## wolframite-type zinc tungstate, $\mathrm{P_{O}}$ center (2-fold site), sublattice concentration 1/16
HSE06 results
calculated maximum bandgap in the neighbourhood of the Fermi energy: 1.926 eV
calculated ε(lowest unoccupied) − ε(highest occupied): 1.926 eV
total magnetic moment per cell: 1 μB
maximum local spin moment: 0.313 μB

## ZrSnSe$_{4}$ (#164), neutral $\mathrm{V_{Se}}$ center (site 1 of 4), 36-atom supercell
PBE+D3(BJ) results
calculated maximum bandgap in the neighbourhood of the Fermi energy: 0.225 eV
calculated ε(lowest unoccupied) − ε(highest occupied): 0.225 eV

## Te2Se (P1), I substituting for Te, 1 in 18
TPSS results
calculated maximum bandgap in the neighbourhood of the Fermi energy: 0.251 eV
calculated ε(lowest unoccupied) − ε(highest occupied): 0.000 eV

## MgZnGe$_{2}$O$_{6}$ (#146)
LDA results
calculated maximum bandgap in the neighbourhood of the Fermi energy: 3.178 eV
calculated ε(lowest unoccupied) − ε(highest occupied): 3.178 eV

## hexagonal La2O3 (P-3m1), Y substituting for La, 1 in 12
HSE06@PBE results
calculated maximum bandgap in the neighbourhood of the Fermi energy: 5.654 eV
calculated ε(lowest unoccupied) − ε(highest occupied): 5.654 eV
experiment: undoped La2O3 (P-3m1): band gap 5.4 eV

## cristobalite-type BAsO4 (I-4), P substituting for As, 1 in 5
PBE0@PBE results
calculated maximum bandgap in the neighbourhood of the Fermi energy: 7.493 eV
calculated ε(lowest unoccupied) − ε(highest occupied): 7.493 eV

## Cd2SSe (P3m1), neutral Se vacancy (site 3 of 3), 36-atom cell
WC results
calculated maximum bandgap in the neighbourhood of the Fermi energy: 0.978 eV
calculated ε(lowest unoccupied) − ε(highest occupied): 0.978 eV

## Na$_{2}$Li$_{2}$TeSe (#160), neutral $\mathrm{V_{Te}}$ center, 24-atom supercell
PBE+D3(BJ) results
remark: doubtful
calculated maximum bandgap in the neighbourhood of the Fermi energy: 0.729 eV